{"formula": "In2NAs", "sg": "Pmn21", "case": "(100) surface, 7.8 Å film", "xc": "rSCAN", "electron affinity [eV]": 4.4}
{"formula": "alpha-HGaO2", "sg": "Pnma", "case": "(0 1 0) surface plane, film 7.4 angstroms in thickness", "xc": "HSE06@PBE", "electron affinity [eV]": 3.7}
{"formula": "tetragonal Ca3CdO4", "sg": "P4/mmm", "case": "(1 1 0) surface plane, film 7.1 angstroms in thickness", "xc": "DFT (PBEsol)", "electron affinity [eV]": 2.3}
{"formula": "rutile (titanium(IV) oxide)", "case": "(1 0 0) surface plane, film 11.5 angstroms in thickness", "xc": "DFT (PBEsol)", "electron affinity [eV]": 5.6, "measured": "TiO2 (rutile, P42/mnm): electron affinity 4 eV (single crystal, vacuum-reduced n-type, derived using Au work function 4.9 eV, Au Schottky barrier height)"}
{"formula": "PtSSe", "case": "sheet", "xc": "DFT (PBEsol)", "remark": "doubtful", "electron affinity [eV]": 4.8}
{"formula": "SnGeS4", "case": "sheet", "xc": "DFT (PBEsol)", "electron affinity [eV]": 5.5}
{"formula": "cuprite red copper oxide", "case": "(1 1 1) surface plane, film 4.9 angstroms in thickness", "xc": "HSE03", "electron affinity [eV]": 4.1, "measured": "Cu2O (cuprite, Pn-3m): electron affinity 3.1 eV (300 K, approximate value)"}
{"formula": "GaAlS3", "sg": "C2/m", "case": "(001) surface, 6.8 Å film", "xc": "DFT (PBEsol)", "electron affinity [eV]": 4.7}
{"formula": "PdPtS2", "case": "(100) film, about 9 Å thick ({101} on the underlying tetragonal axes), with Se for the outermost S", "xc": "HSE06@PBE", "electron affinity [eV]": 5.2}
{"formula": "monoclinic caustic soda", "case": "(0 1 0) surface plane, film 10.1 angstroms in thickness", "xc": "r2SCAN meta-GGA", "electron affinity [eV]": 1.1}
{"formula": "rhombohedral InGaS3", "sg": "R32", "case": "(10-10) surface plane, film 7.3 angstroms in thickness", "xc": "DFT (PBEsol)", "electron affinity [eV]": 4.9}
{"formula": "SiO2", "sg": "C2221", "case": "(110) surface, 13.1 Å film", "xc": "HSE06@PBE", "electron affinity [eV]": 4.2, "measured": "SiO2 (amorphous): electron affinity 0.9 eV (300 K, approximate)"}
{"formula": "orthorhombic cadmium monoantimonide", "sg": "Pbca", "case": "(1 0 0) surface plane, film 12.8 angstroms in thickness", "xc": "r2SCAN meta-GGA", "electron affinity [eV]": 4.0}
{"formula": "orthorhombic InAl2As3", "sg": "Imm2", "case": "(0 1 0) surface plane, film 12.4 angstroms in thickness", "xc": "RPBE+D3", "electron affinity [eV]": 4.0}
{"formula": "monoclinic InGaAl2Sb4", "sg": "Cm", "case": "(0 1 0) surface plane, film 11.0 angstroms in thickness", "xc": "r2SCAN meta-GGA", "electron affinity [eV]": 4.1}
{"formula": "monoclinic WMoS2Te2", "sg": "Cm", "case": "sheet, number of layers: 1", "xc": "PBE+D3(BJ)", "remark": "doubtful", "electron affinity [eV]": 3.2}
{"formula": "rhombohedral Si2GeSn", "sg": "R3m", "case": "(11-20) surface plane, 6.1 Å film with H-terminated surfaces", "xc": "DFT (PBEsol)", "electron affinity [eV]": 3.4}
{"formula": "rhombohedral InGaS2", "sg": "R3m", "case": "sheet, 2-layer", "xc": "DFT-LDA", "remark": "doubtful", "electron affinity [eV]": 4.3}
{"formula": "pyrite-type palladium diselenide", "case": "(0 0 1) surface plane, film 6.2 angstroms in thickness", "xc": "r2SCAN meta-GGA", "electron affinity [eV]": 5.2, "measured": "PdSe2 (Pbca): electron affinity 4.35 eV (nanostructure, 10.5 nm thick nanosheet)"}
{"formula": "BiSbSeTe2", "case": "V_Te[0] center (next to 3 Sb) in a sheet, 35-site supercell", "xc": "PBE+D3(BJ)", "electron affinity [eV]": 4.3}
{"formula": "MgAgAs-type ScAuSn", "case": "(1 1 0) surface plane, film 4.6 angstroms in thickness", "xc": "DFT (PBE)", "electron affinity [eV]": 3.7}
{"formula": "trigonal Cd2SeTe", "sg": "P3m1", "case": "(11-20) surface plane, film 13.3 angstroms in thickness", "xc": "DFT-LDA", "electron affinity [eV]": 4.4}
{"formula": "orthorhombic Cu2ClBr", "sg": "Pmc21", "case": "(0 1 0) surface plane, film 6.6 angstroms in thickness", "xc": "DFT (PBEsol)", "electron affinity [eV]": 3.7}
{"formula": "karrooite (MgTi2O5)", "sg": "Cmcm", "case": "(001) surface, 15.2 Å film", "xc": "DFT-LDA", "electron affinity [eV]": 4.5}